Computed values

According to rev-vdW-DF2//r²SCAN+rVV10, the etch step (*Ge)SiHCl2 → *GeH + SiCl2(g) (SiCl2 leaving) on H/Ge(111) at a coverage of one H on every top-layer Ge atom (supercell cross-section 1.25 nm²) (remark: r2SCAN+rVV10 missed its lab check on desorption) has a reaction energy to separated products of 1.89 eV.

At the r²SCAN+rVV10 level, the reaction Si-N + HCl → Si-Cl + H-N of one molecule with one Si-N bond in a-SiCN:H with 21 at.% H (modeled as Si46N32C26H28) (minimum from a search over such bonds) (remark: this method missed its lab check on reaction energies; the glass is a bond-switching model; this glass's gap and easiest reactions may be those of defects) shows a reaction energy relative to the gas-phase molecule and the pristine glass (negative = exothermic) of -1.50 eV.

According to HSE06-D3(BJ)//r²SCAN+rVV10, the ligand transfer O* + Hhfac → O-H* + hfac*, which hands hfac to a top Si atom (originally bonded to 4 O) on amorphous SiO2 containing 1.4 free OH per nm² (1.45 nm^2 surface supercell) (remark: not checked against measurements; another Si also takes a fifth neighbour, which the equation doesn't show; one patch of a glass that a learned potential made; the site is in a strained three-membered ring; the surface is metastable, as it has a lower form) has a reaction energy from the separated reactants to the product, in the surface's lowest form found of -1.54 eV.

At the r²SCAN+rVV10//rev-vdW-DF2 level, the reaction CH3N(CH3)CHCH2* → N(CH3)2* + CH2CH* on Al-terminated NiAl(100) (remark: not checked against measurements) shows a Δ_rE for separately adsorbed species of -0.47 eV.

According to rev-vdW-DF2, Al(N(CH3)2)(Cp)* → Al(N(CH3)2)* + (Cp)* at the Al-terminated Ni2Al3(10-11) surface (remark: this method puts whole depositions too far uphill) has a Δ_rE for separately adsorbed species of -0.28 eV.

According to r²SCAN+rVV10, the reaction Al-O + NH3 → Al-NH2 + H-O of one molecule with one Al-O bond in amorphous phase of LaAlO3 (averaged over 3 representative bonds) (remark: this method missed its lab check on reaction energies; a learned potential made the glass; the search is unsure in glasses with a metal; at some sites the attacked bond doesn't fully break; at some sites the search may have missed a lower form; at some sites it includes a lasting rearrangement of the glass) has a reaction energy relative to the gas-phase molecule and the pristine glass (negative = exothermic) of 1.46 eV.

According to r²SCAN on r²SCAN+rVV10 geometries, the reaction Si-O + H2S → Si-SH + H-O of one molecule with one Si-O bond in amorphous Si-O-C network in which 9% of the atoms are C and none are H (model stoichiometry Si42C10O64) (averaged over 3 representative bonds) (remark: the same calculation in r2SCAN+rVV10 missed its lab check on reaction energies; the glass is a bond-switching model) has a reaction energy relative to the gas-phase molecule and the pristine glass (negative = exothermic) of 1.88 eV.

At the rev-vdW-DF2 level, dissociation of adsorbed C2H6 into 2 adsorbed CH3 on the Si-terminated Mo5Si3(110) surface (remark: not checked against measurements) shows a Δ_rE for separately adsorbed species of -0.27 eV.